Simulation summary

amorphous Si3N4 with 4.3 NH2 and 4.3 NH per nm², band of the scissor of NH2 bonded to Si (4 modes per cell) at the reacting site before the step N-H* + HfCl4 → N-HfCl3* + HCl, 1.2 nm² cell | rev-vdW-DF2 (remark: not checked against measurements; one small patch, and a learned potential made the glass) | I_IR per cell (E ⊥ surface) 88 km/mol
Si(100)-(2×1), with one F on each dimer atom, O atom (in O2Ru; bonded to Ru) of reacted RuO4 (split into O2Ru (on Si) and 2 × O (on Si)), coverage 0.85 per nm² | PBEsol ΔSCF on r2SCAN+rVV10 geometries (remark: its lab check passed, but had no case like this; other products may be lower; less sure, as electrons probably drifted into a level that the hole pulls down) | E_B(O 1s) (adsorbate-free surface E_vac = 0, calibrated to one experimental line) 536.53 eV